First-principles data

Within PBE, Mn6AuGaC2 (manganese gold gallium carbide) [P4/mmm] ((100) biaxial strain, ε = +1%) is found to have a calculated bandgap of 0.0 eV.

Within PBE, KPd2As2 (potassium palladium arsenide) [P4/mmm] is found to have a mean atomic volume of 21 Å³/atom.

spinel MnRh2O4 ((001) biaxial strain, ε = -2.4%) was studied in PBEsol, where its magnetic moment per atom equals 0.0 μB/atom.

Within PBE+D3(BJ), WMo3S7Se [P3m1] (uniaxially strained by -4.5% along [1-100]) is found to have an elastic strain energy of 26.89 meV atom⁻¹ and a longitudinal stress in uniaxial tension (+) or compression (−) of -11.01 GPa.

Within PW91, a sheet of TaS2 (tantalum sulfide) (biaxial strain ε_∥ = -0.8%) is found to have a DOS near E_F (about ±0.2 eV) of 0.730 states/eV per atom.

WTiSi4 (tungsten titanium silicide) [C2/m] was studied in BLYP, where its mean atomic volume equals 15 Å³/atom.

Hf4S5Se3 [Cm] was studied in PBEsol, where its mean atomic volume equals 23 Å³/atom.

Within PET-OMat-S (machine-learned potential), CoNi2Ag3 [Cm] is found to have a mean atomic volume of 15 Å³/atom.

Within PBE, Al4PAs3 [Amm2] is found to have a compression modulus of 71 GPa.

Within r²SCAN, Ba2PbSnO6 (barium lead tin oxide) [P4/mmm] (uniaxially strained by -0.5% along [110]) (remark: doubtful: the average over energy may be far from the value at the Fermi level itself, and can even change the other way) is found to have a DOS near E_F (about ±0.2 eV) of 0.191 states/eV per atom.

Within PBE, Pb2TiSnO6 [R3m] is found to have a calculated bandgap of 2.6 eV.

PbMn2SeTe2 [Imm2] (using the PbMg2SeTe2 cell parameters) was studied in LDA, where its largest local spin magnetic moment μ_spin equals 4.485 Bohr magnetons.